At the HSE06 level, rhombohedral Ag5Sn (#155) shows a density of states within about 0.2 eV of the Fermi energy of 0.241 states/eV per atom. At the PBEsol level, trigonal Zr2Au4Mg3 (#164) shows a density of states within about 0.2 eV of the Fermi energy of 0.490 states/eV per atom. According to HSE06+D3(BJ), C17H15NO4 (P1) (+1% biaxial strain in the (001) plane) has a theoretical E_g of 3.37 eV. According to r2SCAN, Ga3Al3Sb2PAs3 (Cm) (remark: doubtful) has an electron effective mass m* of 0.24 m₀. According to PET-OMAD-S (machine-learned potential), orthorhombic ordered GaSe0.2S0.8 (#71) has a wavenumber of the lowest-lying optical phonon at the Brillouin zone centre (negative if imaginary) of 60.13 cm-1. At the PBEsol level, monoclinic GaAsO4 (#14) (remark: without LO-TO splitting) shows a highest phonon wavenumber at q = 0 (without LO–TO splitting) of 791 cm-1. According to WC, rhombohedral Hg2Cd3Se3Te2 (#160) (remark: doubtful: it includes the strain energy of another functional's geometry) has a heat of formation of -0.30 eV atom⁻¹. At the PET-OMat-S (machine-learned potential) level, TiNb2Sn (P42/mmc) (remark: without LO-TO splitting) shows a highest phonon wavenumber at q = 0 (without LO–TO splitting) of 280 cm-1. According to r2SCAN, rhombohedral Rh3Co2 (#166) has a mean atomic volume of 12.8 Å3/atom. At the rVV10 level, rhombohedral C4Cl3CoO4Si (#146) ([11-20] axis strained uniaxially by -0.75%) shows a mean atomic volume of 18.7 Å3/atom. According to PBEsol, MgZn4Se2Te3 (R3m) (+1% uniaxial strain along [11-20]) has a harmonic mean of the directional hole effective masses of 0.231 m₀, an E(ε) − E(0) of 0.440 meV atom⁻¹ and a stress along the uniaxial loading direction (positive for tension) of 0.587 GPa. At the r2SCAN level, trigonal Mo2CrRuN4 (#156) shows a unit cell dimension a of 2.812 Å, a unit-cell edge length c of 11.11 Å, a ρ of 8.751 g/cm^3 and a mean nearest-neighbour distance of 2.090 Å.